{"compound": "SrRh2Ga2", "space_group": "P4/nmm", "method": "r2SCAN meta-GGA", "first-neighbor distance r(Rh–Ga) [Å]": 2.49, "first-neighbor distance r(Sr–Rh) [Å]": 3.23}
{"compound": "Co3 Fe3 Si2", "space_group": "R3m", "method": "r2SCAN meta-GGA", "remark": "metallic, and in good metals electrons carry most of the heat", "Pugh's ratio B/G": 1.92, "speed of longitudinal sound waves [km s⁻¹]": 7.31, "transverse speed of sound [km s⁻¹]": 4.05, "average acoustic velocity [km s⁻¹]": 4.51, "Debye temperature [K]": 607, "glass limit of κ_lat [W/m·K]": 1.8}
{"compound": "Ag2 Cl8 Pb1 Zr1", "space_group": "P1̄", "method": "r²SCAN+rVV10", "calculated energy band gap [eV]": 2.25}
{"compound": "ScPdSn", "space_group": "P-62m", "method": "r2SCAN meta-GGA", "E_form [eV atom⁻¹]": -0.81}